| formula | space group | case | method | remark | result |
|---|---|---|---|---|---|
| S6 Sn1 Ta1 Ti1 | R3 | - | rVV10 | - | incompressibility 37 GPa |
| BaCo3Ni2 | P6/mmm | on the lattice of BaRh3Ni2 | PBEsol | - | net magnetic moment μ 0.97 Bohr magnetons per atom |
| MoPt | Pmma | -1% uniaxial strain along [100] | r²SCAN | - | longest Pt–neighbour distance in the first coordination sphere 2.843 Å; ⟨ε⊥⟩ 0.249 % |
| Ga7 In1 Se5 Te3 | P3m1 | -3% (0001) biaxial strain | r²SCAN+rVV10 | - | calculated min. direct gap 0.550 eV |
| D019 WIr3 | - | - | LDA (VWN) | doubtful | average DOS within approximately ±0.2 eV of the Fermi level 0.606 states/eV per atom |
| Co1 Ni2 Ru1 Si8 | R-3m | P = 9 GPa | PET-MAD-S 1.6 (machine-learned potential) | - | volume per atom 12.6 Å3/atom |
| Cd1 Mg2 Zr1 | P4/mmm | - | PET-MAD-S 1.6 (machine-learned potential) | without LO-TO splitting | ω_max(Γ) 268 1/cm |
| SrGeF | R-3m | +2.25% shear strain between [1-100] and [11-20] | MGGAC | - | direction-averaged hole mass mh (harmonic mean) 0.996 m₀ |